DFT results

1. Mg₆SiO₈ (space group Fm-3m, cubic), temperature: 300: DFT (r2SCAN) lattice thermal conductivity along c at 300 K by the Boltzmann equation in r2SCAN 16.97 W/(m K)
2. molybdenum trioxide-II (space group P2₁/m, monoclinic), temperature: 300: r2SCAN+D4 lattice thermal conductivity along c at 300 K by the Boltzmann equation in r2SCAN 2.85 W/(m K)
3. Zn₃SiAs₂Se₂ (space group P-4m2, tetragonal), temperature: 300, grain: 20: DFT (r2SCAN) lattice thermal conductivity along c at 300 K by the Boltzmann equation in r2SCAN 12.35 W/(m K)
4. Ga₂SnTe (space group I-42d, tetragonal), temperature: 300: r2SCAN+rVV10 lattice thermal conductivity along c at 300 K by the Boltzmann equation in r2SCAN 8.28 W/(m K)
5. InGa₂As₃ (space group I-4m2, tetragonal), temperature: 300: r2SCAN+rVV10 lattice thermal conductivity along c at 300 K by the Boltzmann equation in r2SCAN 14.99 W/(m K)
6. KTaW₂Si₆N₁₂ (space group P-62m, hexagonal), temperature: 300: DFT (r2SCAN) lattice thermal conductivity along c at 300 K by the Boltzmann equation in r2SCAN 1.88 W/(m K)
7. Li₂Si₂O₅ (lithium disilicate) (space group Imm2, orthorhombic), temperature: 300: DFT (r2SCAN) lattice thermal conductivity along c at 300 K by the Boltzmann equation in r2SCAN 10.29 W/(m K)
8. wurtzite beryllium telluride (space group P6₃mc, hexagonal), temperature: 300: DFT (r2SCAN) lattice thermal conductivity along c at 300 K by the Boltzmann equation in r2SCAN 58.06 W/(m K)
9. RbTaN₂ (space group Pna2₁, orthorhombic), temperature: 300: DFT (r2SCAN) lattice thermal conductivity along c at 300 K by the Boltzmann equation in r2SCAN 1.57 W/(m K)
10. Cd₅OS₄ (space group I-4m2, tetragonal): DFT (r2SCAN) lattice thermal conductivity along c at 300 K by the Boltzmann equation in r2SCAN 4.33 W/(m K)
11. VOF₃ (vanadium oxytrifluoride) (space group I4₁/a, tetragonal), temperature: 300: DFT (r2SCAN) lattice thermal conductivity along c at 300 K by the Boltzmann equation in r2SCAN 0.61 W/(m K)
12. NaTiWCo₂As₃ (space group P3m1, trigonal), temperature: 300: DFT (r2SCAN) lattice thermal conductivity along c at 300 K by the Boltzmann equation in r2SCAN 1.26 W/(m K)